Simulation summary

BEEF-vdW on rev-vdW-DF2 geometries run on bare (100)-oriented copper surface, ordered monolayer of the amine C8H19N (R-NH2 → RNH2*, R = octyl), 3.94 molecules per nm², 1 per cell (remark: not checked against measurements) finished: average reaction energy per adsorbate (uncoated surface and gas as reference, negative = favourable) = -0.83 eV, work function Φ of the uncoated substrate = 4.73 eV
r²SCAN+rVV10 on rev-vdW-DF2 geometries run on clean (101) facet of anatase-phase TiO₂, ordered monolayer of the carboxylic acid C13H26O2 (R-COOH → RCOO* + H*, R = dodecyl, H* on a surface anion), 3.45 molecules per nm², 2 per cell (remark: not checked against measurements) finished: average reaction energy per adsorbate (uncoated surface and gas as reference, negative = favourable) = -2.34 eV
r²SCAN+rVV10 on rev-vdW-DF2 geometries run on bare Mo(110), ordered monolayer of the phosphonic acid C12H11O3P (R-PO(OH)2 → RPO3H* + ½ H2, R = biphenyl-4-yl), 4.77 molecules per nm², 2 per cell (remark: not checked against measurements) finished: average reaction energy per adsorbate (uncoated surface and gas as reference, negative = favourable) = -3.85 eV, work function Φ of the uncoated substrate = 4.76 eV
BEEF-vdW on rev-vdW-DF2 geometries run on bare (110)-oriented tungsten surface, ordered monolayer of the thiol C6H6S (R-SH → RS* + ½ H2, R = phenyl), 3.54 molecules per nm², 1 per cell (remark: not checked against measurements) finished: average reaction energy per adsorbate (uncoated surface and gas as reference, negative = favourable) = -2.32 eV, work function Φ of the uncoated substrate = 5.06 eV